Crystal, System, Functional, Remark, ΔM_spin of the FM slab upon adsorption [μB per molecule]
pristine (0001) facet of Co, "ordered monolayer of the alcohol C4H10O (R-OH → RO* + ½ H2, R = butyl), molecular coverage 4.76 nm⁻², 1 per periodic cell", rev-vdW-DF2, not checked against measurements; uncertain by about 0.2 μB, 0.0